Simulation summary

formula & functional & remark & Eth (thermochemical, 0 K) [eV] \\
\hline
gas-phase ion-pair formation e⁻ + Hf(NH2)3(NMe2) → Hf(NH2)3⁺ + NMe2⁻ + e⁻ & PBE0-D3(BJ)//ωB97X-D3(BJ) & not checked against measurements & 9.26 \\
gas-phase dissociative ionization e⁻ + TeH(NHMe) → Te(NHMe) + H⁺ + 2 e⁻ & r2SCAN-D4//ωB97X-D3(BJ) & not checked against measurements & 16.07 \\
the gas-phase dissociative ionization e⁻ + SiH2(OMe2) → SiH(OMe2)⁺ + H + 2 e⁻ & PBE0-D3(BJ)//ωB97X-D3(BJ) & not checked against measurements & 9.20 \\
the gas-phase dissociative ionization e⁻ + GaHCl → GaH⁺ + Cl + 2 e⁻ & PBE0-D3(BJ)//ωB97X-D3(BJ) & not checked against measurements & 11.37 \\
gas-phase dissociative ionization e⁻ + AlH(iBu) → Al(iBu)⁺ + H + 2 e⁻ & r2SCAN-D4//ωB97X-D3(BJ) & not checked against measurements & 9.23 \\
gas-phase dissociative ionization e⁻ + Se(OEt) → Se + OEt⁺ (rearranged) + 2 e⁻ & ωB97M-V//ωB97X-D3(BJ) & not checked against measurements & 8.61 \\
the gas-phase ion-pair formation e⁻ + GaBr3(NHMe2) → GaBr3⁻ + HNMe2⁺ + e⁻ & r2SCAN-D4//ωB97X-D3(BJ) & not checked against measurements & 7.34 \\
gas-phase ion-pair formation e⁻ + GaCl(NMe3) → Ga(NMe3)⁺ + Cl⁻ + e⁻ & r2SCAN-D4//ωB97X-D3(BJ) & not checked against measurements & 6.10 \\
O-atom loss on electron ionization of gaseous RhOCl2 (products: RhCl2⁺ + O + 2 e⁻) & B2GP-PLYP-D3(BJ)//ωB97X-D3(BJ) & not checked against measurements; a ground state's spin is unsure & 13.94 \\
dissociative (e,2e) reaction of gas-phase SiClBr2I leading to neutral SiBr2I and the Cl⁺ ion & r2SCAN-D4//ωB97X-D3(BJ) & not checked against measurements & 17.31 \\
gas-phase ion-pair dissociation e⁻ + OsF2 → OsF⁺ + F⁻ + e⁻ & ωB97M-V//ωB97X-D3(BJ) & not checked against measurements & 10.75 \\
the gas-phase dissociative ionization e⁻ + BF2(NH2) → BF2 + NH2⁺ + 2 e⁻ & B2GP-PLYP-D3(BJ)//ωB97X-D3(BJ) & not checked against measurements & 16.84 \\
gas-phase dissociative ionization e⁻ + HfF4(PMe3) → HfF3(PMe3) + F⁺ + 2 e⁻ & B2GP-PLYP-D3(BJ)//ωB97X-D3(BJ) & not checked against measurements & 24.36 \\
gas-phase dissociative ionization e⁻ + Si(allyl)F3 → SiF3⁺ + allyl + 2 e⁻ & B2GP-PLYP-D3(BJ)//ωB97X-D3(BJ) & not checked against measurements & 12.67 \\
O⁺ + Te + 2e⁻ channel in the electron ionization of gas-phase TeO & B2GP-PLYP-D3(BJ)//ωB97X-D3(BJ) & not checked against measurements & 17.37 \\
dissociative (e,2e) reaction of gas-phase BF2Br leading to neutral BFBr and the F⁺ ion & r2SCAN-D4//ωB97X-D3(BJ) & not checked against measurements & 24.52 \\